Simulation summary

DFT-r2SCAN run on Fe6InSi [#166], lattice fixed to that of Fe6AlSi finished: average distance from each atom to its closest neighbor = 2.348 Å, mean distance between the indium site and the 14 closest atoms = 2.675 Å
sX-LDA run on HfPtVS6 [#149] finished: maximum site-projected spin moment = 1.944 Bohr magnetons
DFT-PBEsol run on SnSi5C6 [#115] finished: E_f = 0.0 eV atom⁻¹
SOGGA run on Ga5Al3P8 [Amm2], -2% uniaxial strain along [001] finished: average volume per atom = 20 Å3/atom
DFT-PBEsol run on Cr3AlB4 [#47] finished: density of states within about 0.2 eV of the Fermi energy = 0.481 states/eV per atom
PET-OMat-S+D3(BJ) (machine-learned potential) run on C4H10N4Se2 [P-1], at 4 GPa finished: average volume per atom = 9 Å3/atom
SevenNet-l3i5 (machine-learned potential) run on TiRhCoGe [#160], +0.8% equibiaxial strain in (0001) finished: average volume per atom = 14 Å3/atom
DFT-r2SCAN run on Pb3ZnSe4 [#166] finished: E_f = -0.6 eV atom⁻¹
r2SCAN+rVV10 run on Mo3Se4 [#166], lattice fixed to that of Bi3Se4 finished: average distance from each atom to its closest neighbor = 2.612 Å, mean distance between the molybdenum site and the 6 closest atoms = 2.641 Å
DFT-PBEsol run on MnFe3B4 [#15] finished: average volume per atom = 8 Å3/atom
DFT-PBEsol run on HfTaW2C4 [#12], +1.6% equibiaxial strain in (001) finished: average volume per atom = 11 Å3/atom
r2SCAN+D3(BJ) run on C2H6Mg [P21/c] finished: E_f = -0.1 eV atom⁻¹
optB88-vdW run on FeHf2Ga2 [#127] (remark: doubtful: it includes the strain energy of another functional's geometry) finished: E_f = -0.4 eV atom⁻¹
DD-r2SCANH run on Cs2CeI6 [#164] finished: computed band-gap energy = 2.7 eV
SevenNet-0 (machine-learned potential) run on Li3SbSSe3 [R3m] (remark: without LO-TO splitting) finished: highest-frequency Γ mode without LO–TO splitting = 369 cm-1
r2SCAN+rVV10 run on V4Ni [#69], at p = 12 GPa finished: density of states within about 0.2 eV of the Fermi energy = 1.258 states/eV per atom
DFT-PBEsol run on LiLaNiSi [#216] (remark: without LO-TO splitting) finished: highest-frequency Γ mode without LO–TO splitting = 336 cm-1
DFT-PBEsol run on CuC4N6 [#136] (remark: doubtful) finished: electron effective mass = 5.60 mₑ
DFT-r2SCAN run on Hf4Fe3Pt [#47], alternating spin-up and spin-down (100) planes finished: average volume per atom = 16 Å3/atom
vdW-DF2 run on InSiTe3 [#162] finished: E_f = -0.2 eV atom⁻¹
DFT-r2SCAN run on CaIrAlSn [#36], at p = 2 GPa finished: density of states within about 0.2 eV of the Fermi energy = 0.427 states/eV per atom
DFT-r2SCAN run on CuZn7 [#166] finished: average volume per atom = 14 Å3/atom
DFT-HSE06 run on Mn2AlPt [#123] (remark: not the ground state) finished: E_f = -0.6 eV atom⁻¹
HSE06+D3(BJ) run on PuBr3-type NdBr3 finished: magnetization M = 0.8 μB per atom